Simulation summary

r²SCAN+rVV10 run on atomic argon (one atom) on free-standing perfect graphene (remark: bonds of the sheet break open) finished: ZPE correction to the energy of the transition state for passing through, relative to the free gas = 0.047 eV
HSE06+rVV10 on r²SCAN+rVV10 geometries run on one Au atom on free-standing monolayer 1H-MoTe2 with one Mo vacancy (remark: the same calculation in r2SCAN+rVV10 missed its lab check) finished: −ΔE_ads at the most stable site, relative to the free atom = 4.50 eV, E_TS (through-sheet penetration, free atom = 0) = -1.70 eV, energy of the lowest-energy site referenced to the adatom on the pristine sheet = -3.25 eV, energy relative to an adatom on the pristine sheet at the transition state for passing through = -0.45 eV
PBE0-D3(BJ) run on gas-phase reaction RhI → Rh + I (remark: spin-orbit coupling is treated only roughly) finished: reactant Rh-I distance to the leaving group = 2.549 Å, overall Wiberg-Mayer bond order between the leaving ligand and the rest of the complex = 0.87, inverse compliance constant of the breaking bond = 155 N/m, sum of Bader atomic charges over the leaving ligand in the reactant = -0.39 e, D_e to unrelaxed fragments = 315 kJ mol⁻¹
transition-state theory on rev-vdW-DF2//r²SCAN+rVV10 run on a-MoO₃ surface (4.1 OH nm⁻²) representing the native oxide of molybdenum, tetrakis(dimethylamido)hafnium adsorbed on a full inhibitor layer of (dimethylamino)trimethylsilane (bound by SiMe3(NMe2) + H* → SiC3H9* + C2H7N; 2.7 per nm²), 1.46 nm² supercell, gas pressure 10 Pa (remark: not checked against measurements; one patch of a glass that a learned potential made; with estimated vibrations) finished: lg θ_eq for molecular adsorption at 250 °C, with no reactions considered = -9.5
DFT (LDA) run on polar orthorhombic Hf₀.₇₅Zr₀.₂₅O₂ (space group 29) with cation-site Sc at 6.25% and compensating O vacancies on 1.56% of the O sublattice, at zero stress, single quasirandom Hf₂₃Zr₇Sc₂O₆₃ supercell without domain walls, tensor axes: 1 long axis, 3 along P (P = 0 in fluorite) (remark: not checked against measurements) finished: C11 = 409 GPa, C22 = 402 GPa, C33 = 397 GPa, C23 = 138 GPa, C13 = 134 GPa, C12 = 167 GPa
RPBE//r²SCAN+rVV10 run on Cl/Si(001)-(2×1) with ε∥ = +3.0%, reaction GeH4(g) + Cl* → H* + GeH3Cl(g) (exchange with a surface group; the two bonds swap partners) at a surface Si atom, 2.51 nm² slab cell (remark: not checked against measurements) finished: E_a from the adsorbed state = 1.98 eV, ΔE_TS with reactants at infinite separation as reference = 2.09 eV, energy barrier of the reverse surface reaction, from adsorbed products = 1.26 eV, max(E_j − E_i) over all states i and later states j of the reaction path, including the desorbed state = 2.09 eV
DFT-r2SCAN run on amorphous In-Ga-Zn-O (In:Ga:Zn = 2:1:1), Zn atom (bonded to 6 O; to 4 O without the defect; 3.79 Å from the defect) at an O vacancy (charge +2; the missing O was bonded to 3 In and 1 Zn; nearest metals In at 2.4 Å, Zn at 2.5 Å, In at 2.6 Å, In at 2.6 Å and In at 3.4 Å) (remark: not checked against measurements; a learned potential made the glass; without the cell's charged background, about 0.2 eV higher per unit of positive charge; with the core hole its sign may differ) finished: initial-state contribution to the Zn 1s binding energy shift from the average over Zn atoms in the defect-free film = -0.08 eV, change in the atom's initial-state Zn 1s binding energy on introducing the defect = -0.24 eV
ωB97M-V/C-PCM//B3LYP-D4 run on wet-etch reaction in which HF in water breaks the Si-Si bond of silicon modeled as a Si(SiH₃)₃-SiH₃ cluster, 3 extra explicit H2O, [etchant] = 1 M, associative pathway (remark: this method missed its lab check) finished: Gibbs free energy of association of the separated reactants into the reactant complex at 25 °C = 36.6 kJ mol⁻¹, G(TS1) − G(separated reactants) for Si–F formation at 25 °C = 153.4 kJ mol⁻¹, relative Gibbs energy of the intermediate adduct (25 °C, separated reactants taken as zero) = 127.3 kJ mol⁻¹, free energy of the second transition state (Si–Si bond breaking, 2 hydrogen transfers) with respect to the isolated reactants at 25 °C = 158.4 kJ mol⁻¹, Gibbs energy ΔG of the post-reactive complex relative to the reactants at infinite separation (25 °C) = -23.4 kJ mol⁻¹